First-principles data

Formula	Symmetry	System	Theory	Remark	Result
hexagonal HfNb5N6	P-6m2, no. 187	O_N center (site 3 of 3), 16.7% O	GGA-PBE	-	mean density of states in a window of roughly ±0.4 eV centred on EF 0.291 states/eV per atom
orthorhombic ordered W0.5Mo0.5(010) surface	Cmmm, no. 65	4.5 Å film	GGA-PBE	-	workfunction 4.45 eV
orthorhombic HfTi2VSi4	Pmmm, no. 47	-	GGA-PBEsol	-	atomic volume 14.5 A^3/atom
CsPbCl3	R3m	-	r²SCAN	-	ε∞ (isotropic average) 3.642; long-wavelength refractive index n∞ averaged over polarisation directions 1.909
rhombohedral Cs6OBrCl3	R-3c, no. 167	-	r²SCAN	-	Cs6OCl4–Cs6OBr4 mixing energy (R-3c endmembers as reference) 5.449 meV per atom
tetragonal Zr2Au	I4/mmm, no. 139	-	PET-MAD-S 1.6 (machine-learned potential)	doubtful: it relaxed to a cell whose proportions differ from the given one's by over 8%	ΔHf -0.46 eV atom⁻¹
PbSnTe2	R-3m	-	r²SCAN	-	theoretical E_gap 0.50 eV
Sn3CuO4	P4mm	neutral Cu vacancy, 32-atom cell	PBE+D3(BJ)+U	-	mean density of states in a window of roughly ±0.4 eV centred on EF 0.225 states/eV per atom
scotlandite (PbSO3)	-	(010) facet, 10.8 Å film	r²SCAN	-	surface energy γ 0.41 J/m²
cubic Mn3Ge	Pm-3m, no. 221	neutral V_Mn center, 32-atom cell, Mn-rich	GGA-PBEsol	-	defect formation enthalpy ΔHf 1.56 eV
trigonal ordered Ga0.5Al0.5N(11-20) surface	P3m1, no. 156	7.9 Å film	GGA-PBEsol	-	ionisation energy 5.75 eV
monoclinic Sn2PtSSe5	Cm, no. 8	-	GGA-PBE	-	theoretical minimum vertical band gap 1.133 eV
BeCo	Pm-3m	-	GGA-PBE	-	highest spin moment of any atom 0.367 Bohr magnetons
InGaAlP3	P3m1	neutral P-on-Ga antisite, 24-atom cell	r2SCAN+rVV10	-	theoretical E_LUMO − E_HOMO 0.000 eV
InGaNAs	P3m1	(11-20) surface, 5.4 Å film	r2SCAN+D3(BJ)	doubtful: it includes the strain energy of another functional's geometry	surface energy γ 0.31 J/m²
rhombohedral BiSbSTe2	R3m, no. 160	isolated sheet, 2 layers	PBE+D3(BJ)	-	theoretical E_gap 0.36 eV